RhCo3Ni2Al6 in I4/mmm was studied in LDA, where its magnetic moment per atom equals 0.00 Bohr magnetons per atom.
Within WC, ScTi2CrO6 in R3 (remark: doubtful) is found to have a magnetic moment per atom of 0.11 Bohr magnetons per atom.
Within r2SCAN, Y2FeO4 in I4/mmm is found to have a magnetic moment per atom of 0.48 Bohr magnetons per atom.
Within HSE06, NdCuSn3 in I4mm (remark: not the ground state) is found to have a magnetic moment per atom of 0.65 Bohr magnetons per atom.
MnFe2Co2 in Fmm2 was studied in PBEsol, where its magnetic moment per atom equals 1.95 Bohr magnetons per atom.
Within r2SCAN, VCo in Pm-3m (+3% strain along the [111] axis, no transverse cell relaxation) is found to have a magnetic moment per atom of 0.99 Bohr magnetons per atom.
HgCrF6 in R-3 was studied in PBEsol, where its magnetic moment per atom equals 0.25 Bohr magnetons per atom.
Within HSE03, MnZnGa4O8 in F-43m is found to have a magnetic moment per atom of 0.36 Bohr magnetons per atom.